{"formula": "ordered PdIn0.5Al0.5(110) surface", "sg": "P4/mmm", "case": "thickness t = 13.0 Å", "xc": "HISS", "remark": "doubtful", "density of states within about 0.2 eV of the Fermi level [states/eV per atom]": 0.272}
{"formula": "KTlCl2(110) surface", "sg": "Fm-3m", "case": "thickness t = 10.6 Å", "xc": "LDA", "ionization energy [eV]": 5.95}
{"formula": "ZrTa3C4", "sg": "Pmmm", "case": "Sc substituting for Zr, 1/4 substitution", "xc": "PBEsol", "density of states within about 0.4 eV of the Fermi level [states/eV per atom]": 0.307}
{"formula": "VPt3S4Se4", "case": "Fe substituting for Pt (next to 3 S and 3 Se) in a sheet, 1/9 substitution", "xc": "PBEsol", "remark": "doubtful: the cell isn't fully relaxed", "net spin moment of the cell [μB]": 2.603, "largest spin moment on one atom [μB]": 0.977}
{"formula": "Au5Ag6Zn(001) surface", "sg": "Immm", "case": "thickness t = 18.1 Å", "xc": "BEEF-vdW", "work function [eV]": 4.76}
{"formula": "Na4GaI5(100) surface", "sg": "C2/m", "case": "thickness t = 19.7 Å", "xc": "r²SCAN", "electron affinity [eV]": 1.86}
{"formula": "strontium peroxide", "sg": "Cmcm", "xc": "M05", "theoretical widest gap near the Fermi level [eV]": 5.099, "theoretical gap between filled and empty levels [eV]": 5.099}
{"formula": "ferrous pyrophosphate(010) surface", "sg": "C2/m", "case": "thickness t = 4.0 Å", "xc": "PBEsol+SOC", "largest spin moment on one atom [μB]": 3.502, "largest orbital moment on one atom, in size [μB]": 0.053}